First-principles data

crystal, space group, case, method, remark, result
6-atom bismuth cluster supported on clean CoSi2(111) with Si-Co-Si trilayer termination, -, lowest-energy flat-lying configuration, r2SCAN+rVV10, -, "minimum Bi-Bi interatomic distance in the cluster 3.24 Å; shortest bond length to surface Co 2.65 Å; sum of the Bader charges of the cluster atoms 0.82 e; net spin magnetization of the cluster by Hirshfeld partitioning 0.0 Bohr magnetons; binding energy of the cluster to the surface, relative to the free cluster in the same frozen geometry (positive if bound) 14.20 eV"
"NH2/NH-terminated β-Si3N4(0001) (6.0 NH2 nm⁻², 6.0 NH nm⁻²)", -, "reaction N-H* + CoCp(CO)2 → N-Co(CO)2* + CpH (first ligand exchange), 1.50 nm² slab cell", r2SCAN+rVV10, -, interatomic distance of the newly created Co-N bond in the reaction product 1.75 Å
baddeleyite-type HfO2, -, "S substitutional on O complexed with a Ca substitutional on Hf (S_{O}–Ca_{Hf}), charge -1, spin 1/2, on the O site with 3 Hf at a mean 2.08 Å, about C1 symmetry, nucleus: O with 3 Hf at 2.09 to 2.20 Å and 1 Ca at 2.35 Å, 2.94 Å from the atom with the most spin", HSE06, this charge is never the stable one, oxygen-17 hyperfine interaction tensor eigenvalue closest to zero -8.11 MHz; ¹⁷O principal hyperfine coupling constant (middle by magnitude) -8.16 MHz; largest-magnitude principal value of the ¹⁷O hyperfine tensor -24.5 MHz; A_iso^core(¹⁷O) 4.38 MHz
surface reaction Al(CH3)2Cl(ads) → Al(CH3)2(ads) + Cl(ads) on Al/Ni-terminated NiAl(110) with 22.4 Ni adatoms per nm², -, simulation cell of 0.94 nm² in the surface plane, r2SCAN+rVV10//rev-vdW-DF2, "the same calculation in rev-vdW-DF2 missed its lab check on clean surfaces' barriers; the surface itself rearranges; may include the slab's own magnetism; the layer rearranges into a higher form than its reference, and a lower one may exist", "transition-state energy referenced to the vapor-phase reactant -2.35 eV; TS energy shift, covered minus clean surface, gas-referenced -1.19 eV"
Ta54N36O10 in amorphous form, -, amorphized by a melt-quench cycle, PBEsol, a learned potential made the glass, representative O-to-nearest-O distance 2.62 Å; typical distance from O to its nearest N neighbor 2.67 Å; typical distance from O to its nearest Ta neighbor 2.02 Å; representative N-to-nearest-N distance 2.74 Å; typical distance from N to its nearest Ta neighbor 2.04 Å; representative Ta-to-nearest-Ta distance 2.81 Å
decomposition of adsorbed Mo(N(CH3)2)4 into Mo(CH3NCH2)(N(CH3)2)3* plus H* on molybdenum ((110) facet) preloaded with 9.1 NH per square nanometre, -, simulation cell of 1.75 nm² in the surface plane, harmonic transition-state theory on optB88-vdW//rev-vdW-DF2, "the same calculation in rev-vdW-DF2 missed its lab check on clean surfaces' barriers; the layer rearranges into a higher form than its reference, and a lower one may exist; the layer has a lower arrangement that the search missed; may be too fast, as any rise to the separated fragments isn't counted", base-10 logarithm of the forward reaction rate constant in s⁻¹ at 200 °C 7.9; base-10 logarithm of the forward reaction rate constant in s⁻¹ at 300 °C 8.7; base-10 logarithm of the forward reaction rate constant in s⁻¹ at 400 °C 9.3
the gas-phase dissociation BCl2(iPr-amd)⁻ → BCl2⁻ + iPr-amd, -, "iPr-amd: N,N'-diisopropylacetamidinato", ωB97M-V//ωB97X-D3(BJ), not checked against measurements, fragmentation energy at 0 K 4.18 eV
amorphous In-Ga oxide (In:Ga = 1:5), -, "O atom (bonded to 2 In and 1 Ga; to 1 In and 2 Ga without the defect; 2.96 Å from the defect) at an O vacancy holding one H (charge +1; as H on metal; the missing O was bonded to 3 Ga; nearest metals Ga at 1.5 Å, Ga at 1.9 Å, Ga at 3.4 Å, Ga at 3.6 Å and Ga at 3.6 Å)", HSE06 on r2SCAN geometries, "such values missed their lab check; a learned potential made the glass; includes a lasting rearrangement of the glass; the sign means little, as η is near 1", ¹⁷O quadrupolar coupling constant C_Q -3.76 MHz
"SiC (polytype 4H, P63mc) with 7.6×10²⁰ cm⁻³ of Mg impurities at 1.56% occupancy of the C sublattice", -, "neutral dopants in a periodic supercell, hexagonal site with 4 Si neighbours, lattice fixed at the undoped host's r2SCAN values, site symmetry m, without spin-orbit coupling", r²SCAN, "not checked against measurements; another form is close in energy, and other methods may prefer it", Mg character of the CBM 0.9 %; conduction band edge spin splitting (minority minus majority) 0.050 eV
reactant complex of the gas-phase protolysis Cu(P(CH3)3)(acac) + HCl → Cu(P(CH3)3)Cl + Hacac, -, "singlet; Hacac: acetylacetone (enol), acac: acetylacetonate", ωB97X-D3(BJ), -, H–O distance (bond formed in the reaction) 1.20 Å; H-O MBO (bond formed on reaction) 0.44
2H-AlN, -, "Hf substitutional on Al complexed with a Ge substitutional on Al (Hf_{Al}–Ge_{Al}), charge -2, atom: N with 3 Al at 1.78 to 1.95 Å and 1 Hf at 2.01 Å, 2.0 Å from the defect", r²SCAN, -, N Bader charge q (ground state) -2.20 e; change in N Bader charge relative to the perfect crystal 0.21 e
cubic In2O3, -, "F interstitial (F_{i}), total spin moment of 1 μB in the 0 charge state and 0 μB in the -1 charge state", HSE06, such values missed their lab check, "relaxation energy in charge state -1, from the equilibrium geometry of charge state 0 1.71 eV"
"In-Ga-Zn oxide (amorphous, 2:1:3 metal atomic ratio)", -, "O atom (bonded to 2 Ga and 1 Zn at 1.83 to 2.14 Å), quenched, defect-free, sample ID 3", r2SCAN with semicore states, such values missed their lab check; a learned potential made the glass, ¹⁷O quadrupolar coupling constant C_Q 3.32 MHz
"Si-substituted bare GaN(10-10) (single Si, nearest same-type top-layer site not bonded to the reaction site)", -, "reaction NH3(g) → NH2* + H* (dissociative adsorption; NH2 goes to the Ga atom and H to the N atom) at two bonded surface atoms (bare Ga and bare N), 1.32 nm² slab cell", rev-vdW-DF2//r2SCAN+rVV10, r2SCAN+rVV10 missed its lab check on barriers; the adsorbed state is at another site, activation barrier relative to the adsorbed state 1.15 eV
one helium atom introduced into the amorphous WSi2 structure, -, "mean across simulation boxes, uncorrected for zero-point motion", PBEsol on rescaled r2SCAN geometries, "not checked against measurements; a most stable site has a host atom moved to another place, and a lower one may have been missed; a learned potential made the glass", "solution energy of helium at the most stable site per atom, w.r.t. He gas 1.17 eV"
gaseous BuPO3H2, -, name: butylphosphonic acid, G0W0@ωB97X-D3(BJ)//ωB97X-D3(BJ), -, "binding energy of occupied level 7, counted from the highest, with levels of like energy grouped 13.4 eV; binding energy of occupied level 8, counted from the highest, with levels of like energy grouped 14.0 eV; binding energy of occupied level 9, counted from the highest, with levels of like energy grouped 15.0 eV; binding energy of occupied level 10, counted from the highest, with levels of like energy grouped 15.1 eV; binding energy of occupied level 11, counted from the highest, with levels of like energy grouped 15.3 eV; binding energy of occupied level 12, counted from the highest, with levels of like energy grouped 16.0 eV"
"loss of one H atom from adsorbed CH3C(O)CHC(CH2)O to the Rh(100) surface, leaving CH2C(O)CHC(CH2)O* and H*", -, -, r2SCAN+rVV10//rev-vdW-DF2, the same calculation in rev-vdW-DF2 missed its lab check, reaction barrier measured from the adsorbed reactant 0.20 eV
"aqueous cleavage of the Si-Si bond of SiF-Si at a corner of a ten-atom cage cut from silicon and capped with H, as on a (111) face (a cluster model of silicon) by water (helped by NH3)", -, "associative attack at 1 molar etchant, with 3 more water molecules included explicitly", LC-ωPBE-D3(BJ)/SMD//B3LYP-D4, this method missed its lab check, ΔG‡ at 25 °C (maximum rise in G from the reactants or any prior minimum) 62.8 kJ/mol; log10 of the Eyring rate constant per bond (s⁻¹) at 25 °C and 1 M etchant 1.8
bilayer of GaSe-type In2SeTe (Se-In-In-Te from the bottom) in AbbA AbbA stacking, -, "stacking order: bottom → top, anions: uppercase", rev-vdW-DF2, not checked against measurements, ΔV (top vacuum − bottom vacuum) 597.2 mV
Cl loss from SiH2Cl2* to give SiH2Cl* and Cl* on the Si-terminated (10-12) facet of TaSi2 already carrying 6.5 I adatoms per nm², -, simulation cell of 1.53 nm² in the surface plane, r2SCAN+rVV10//rev-vdW-DF2, "the same calculation in rev-vdW-DF2 missed its lab check on clean surfaces' barriers; the surface itself rearranges; an adsorbed state may be short-lived; it may split as it lands; the layer rearranges into a higher form than its reference, and a lower one may exist; the search may have missed a lower arrangement of the layer", reaction barrier measured from the adsorbed reactant 2.25 eV
α-cristobalite SiO2(101) with a single-silanol density of 4.9 nm⁻², -, "reaction Y-O-H* + SiH(NMe2)3 → Y-O-SiH(NMe2)2* + HNMe2 (next cycle's ligand exchange; following O-H* + YCp3 → O-Y(C5H5)2* + CpH and then O-Y(C5H5)2* + H2O → O-Y(C5H5)(OH)* + CpH and then O-Y(C5H5)(OH)* + H2O → O-Y(OH)2* + CpH; the grafted Y is bonded to three O and one OH of the surface), periodic cell with a 1.63 nm² cross section", RPBE//r2SCAN+rVV10, "not checked against measurements; a surface group had already gained or lost an atom, unlike in the equation; the reference surface relaxed to a lower form; the starting fragment isn't quite the equation's", "initial-state adsorption energy ΔE_ads (negative if energetically favourable) 0.31 eV; reaction energy from separated reactants to separated products -0.21 eV; reaction energy from separated reactants to separated products at the most favorable site found -0.75 eV; reaction energy ΔE_r before product desorption, referenced to the separated reactants -0.13 eV; energy required to desorb the gaseous product -0.08 eV"
wurtzite GaN, -, "Si substitutional on Ga complexed with a Ca substitutional on Ga (Si_{Ga}–Ca_{Ga}), charge +1, spin 1/2, about C1 symmetry, nucleus: N with 3 Ga at 1.96 to 1.98 Å and 1 Ca at 2.26 Å, with the most spin", DD-PBE0 on HSE06 geometries, -, ¹⁴N Fermi contact hyperfine constant 25.3 MHz; axial part b of the ¹⁴N hyperfine interaction (A∥ = a_iso + 2b) 34.2 MHz; quadrupolar coupling constant C_Q for nitrogen-14 3.64 MHz; local spin population from Voronoi analysis 0.722 electrons
"Si2H6(ads) on C54-TiSi2(111) (Si-term., 5.9 I/nm² preadsorbed)", -, simulation cell of 1.36 nm² in the surface plane, rev-vdW-DF2, the layer has a lower arrangement that the search missed, maximum Si-H bond length within the adsorbate 1.50 Å; d(Si–Si) in the adsorbate 2.35 Å
rutile SnO2, P42/mnm, "interstitial Ni, charge +2, 2 unpaired electrons", PBEsol (partly with r2SCAN force constants) + T-matrix, not checked against measurements; the defect's scattering is probably a little low; a charged defect's resonance can depend on the cell's size; leaves out scattering by the defect's spin or reorientation, "lowest resonant phonon-scattering frequency, sharp or broad, from the scattering phase shifts 4.2 THz"
4H-SiC, P63mc, "interstitial C next to interstitial O, 4H polytype, charge -1, Cs symmetry, local vibrational mode: the 4th highest of 5 found about its light atoms, mostly of atoms other than the defect's C and O, in a phonon gap", r²SCAN, -, squared amplitude of the normalised mass-weighted eigenvector on a nearby C atom (highest value among 3 such atoms) 0.20; fractional contribution to the mode kinetic energy from a Si neighbour 1.92 Å away from the O of the defect 0.15; fraction of the mode's kinetic energy on a nearby C atom (2nd largest contribution among 3 such atoms) 0.11; fractional contribution of a nearby carbon atom to the kinetic energy of the mode (3rd highest of 3 such contributions) 0.08; kinetic energy distribution (KED) fraction for the C atom in the defect 0.06; modal kinetic energy fraction (one C at 1.41 Å from the defect C) 0.05
monoclinic ZrO2, "P21/c, #14", "Sc substitutional on Zr complexed with a C substitutional on O (Sc_{Zr}–C_{O}), charge-state-specific ground-state geometry", HSE06, the pair may not be bound; its two charges lie on unlike sites or axes; not checked against measurements, "(+1/−3) CTL above the VBM 3.36 eV; pressure coefficient of the energy separation from the VBM up to the (+1/-3) level 9 meV/GPa; pressure dependence of the (+1/-3) level depth below E_C, d(E_C − E_T)/dP -13 meV/GPa"
Ta at the Σ11 (332) symmetric tilt boundary about [1-10] in fcc Cu, -, with 0.83 solute atoms per square nanometre, PBEsol, the same calculation in r2SCAN missed its lab check, "segregation energy at the most stable site, relative to the most stable site in bulk Cu (negative = bound) -0.45 eV"
rocksalt-structured GaN with 4.17% of its cation sites taken by Be and 4.17% by Ti, -, "zero pressure, one Ga44Be2Ti2N48 SQS", LDA, the same calculation in r2SCAN+rVV10 missed its lab check, E − E_wz 806.7 meV per formula unit
amorphous In-Ga-Zn oxide (In:Ga:Zn = 1:1:2), -, "O atom (bonded to 3 In and 1 Zn; 3.58 Å from the defect) at interstitial H (charge -1; as a hydroxyl; nearest metals Zn at 2.5 Å, Zn at 2.6 Å, Ga at 2.7 Å, In at 2.9 Å and Zn at 3.0 Å)", r²SCAN, "not checked against measurements; a learned potential made the glass; metals trap two of the electrons, and in HSE06 such forms are almost never as stable as charge +1; includes a lasting rearrangement of the glass; without the cell's charged background, about 0.2 eV higher per unit of positive charge; with the core hole its sign may differ", initial-state O 1s core-level binding energy shift relative to the O average in the defect-free film 0.20 eV; initial-state O 1s core-level shift (CLS) from the same atom's binding energy in the pristine structure -0.15 eV
diamond-cubic Ge, Fd-3m, "S on Ge's site next to a vacancy of Ge, at the measured lattice, charge -1, spin 1/2, about Cs symmetry, nucleus: Ge with 4 Ge at 2.45 to 2.46 Å, 4.28 Å from the atom with the most spin, mean of 2 alike", DD-PBE0 on HSE06 geometries, probably depends on the cell's size; sensitive to the k-mesh, local spin population from Voronoi analysis 0.020 electrons
Mo3Si, Pm-3n, "Ni migration by the vacancy mechanism, on Mo's site, paired with a vacancy of Mo", r²SCAN, not checked against measurements, impurity–vacancy binding energy (positive if attractive) 0.35 eV
rhombohedral BaTiO3, -, "Rh substitutional on Ti (Rh_{Ti}), under the most favourable growth conditions for the dopant, Δμ_Rh = -0.9 eV and Δμ_Ti = -8.59 eV relative to the elemental phases", r2SCAN with HSE06 band edges, a lower state may be missing; not checked against measurements, formation energy at the VBM for charge state +3 -1.89 eV